Computed values

r2SCAN with spin-orbit coupling predicts that BiLiO2 (Pmn2_1, orthorhombic) has a r2SCAN spin splitting at the valence band maximum of 1 meV, a r2SCAN spin splitting at the conduction band minimum of 103 meV and a valley splitting at the valence band maximum (r2SCAN) of 0.000 meV.

r2SCAN with spin-orbit coupling predicts that PbC2NH8I2Br (P1, triclinic) has a r2SCAN spin splitting at the valence band maximum of 77 meV, a coefficient of the k-linear term in the valence-band-edge spin splitting calculated with r2SCAN of 1.01 eV Å, a Rashba contribution to the spin texture at the valence band edge (r2SCAN) of 67 %, a r2SCAN share of the spin texture along one axis near the VBM of 81 % and an overall weight of one spin axis in the VB-edge spin texture with the r2SCAN meta-GGA of 79 %.

r2SCAN with spin-orbit coupling gives Ruddlesden-Popper Hf2O7Sr3 (Cmc2_1, orthorhombic) a r2SCAN spin splitting at the valence band maximum of 31 meV, a r2SCAN Rashba coefficient αR at the valence band maximum of 0.31 eV Å, a r2SCAN share of the spin texture along one axis near the VBM of 100 %, an overall weight of one spin axis in the VB-edge spin texture with the r2SCAN meta-GGA of 98 % and a r2SCAN spin splitting at the conduction band minimum of 51 meV.